Calculated properties

C3 Ge3 Si2 in R3m by revPBE → Si₅C₃–Ge₅C₃ mixing energy (P4̄3m endmembers as reference) 36.30 meV per atom